DFT results

orthorhombic B₂NP (No. 31), uniaxial strain ε = -1.5% along [010] by r2SCAN meta-GGA (remark: without LO-TO splitting) => ω_max(Γ) 1017 1/cm
monoclinic ordered Cs₀.₅Rb₀.₅HSe (No. 6) by r2SCAN+SOC => theoretical band gap Eg 3.01 eV
Rh2CuTi3 (Cmmm) by r2SCAN+rVV10 => formation energy -0.57 eV/atom
MgCdS2 (R3m) by B1WC => theoretical min. direct gap 2.854 eV
orthorhombic Ba₄AsBr₄Cl (No. 71) by optB86b-vdW => electron effective mass m* 0.48 m_e
tetragonal Ag₂InBSe₄ (No. 82) by WC (remark: doubtful: it includes the strain energy of another functional's geometry) => formation energy -0.20 eV/atom
tetragonal SrPbSe₂ (No. 123) by HSE06 hybrid DFT => formation energy -1.45 eV/atom
orthorhombic InZrF₅ (No. 44) by DFT (PBEsol) (remark: doubtful) => hole conductivity effective mass (directional harmonic mean) 1.371 m_e
rhombohedral Cd₆S₃Se₂Te (No. 160) by DFT (PBEsol) => formation energy -0.55 eV/atom
monoclinic As₂Se₃ (No. 12), -1.5% strain along the [010] axis, no transverse cell relaxation by PBE0 => theoretical band gap Eg 1.66 eV [expt.: unstrained As2Se3 (amorphous): optical gap 1.76 eV (300 K, liquid quenched)]
orthorhombic CdMg₂Se₂Te (No. 36) by r2SCAN meta-GGA => formation energy -1.12 eV/atom
RbAsS2 (Cc) by DFT (PBEsol) => frequency of the lowest Γ-point optical mode (negative values denote imaginary frequencies) 28.94 1/cm, average ε∞ 4.359, direction-averaged n(0) 2.088